Calculations on Hf$_{2}$RhZr (space group P4/mmm) (uniaxial strain ε = -1.6% along [110]) with PBEsol+DMFT yield a largest lasting moment of a d shell in the paramagnet of 0.073 μB, a largest instantaneous moment of a d shell of 1.231 μB and a mass enhancement of the quasiparticles of 1.026.
Calculations on ordered Ta$_{2}$Si$_{0.75}$Ge$_{0.25}$ (space group P422) with PBEsol yield a lowest optical phonon at the zone centre (negative if imaginary) of 102.2 cm⁻¹.